Calculated properties

Within r2SCAN+rVV10, the reaction HBpin → C6H12BO2* + H* (by C-H scission, with the H going to the surface's N; HBpin = pinacolborane) on bare TiN(100) slab (1.16 nm² surface unit cell) is found to have a length of the new H-N bond in the product of 1.04 Å.